Simulation summary

When La₂Ir₂Ga₃Sb₃ [Cm] ((001) plane strained biaxially by +2%) is calculated with PET-MAD-S 1.6 (machine-learned potential), the E_strain is 7.067 meV/atom and the mean in-plane stress (negative in compression) is 2.449 GPa.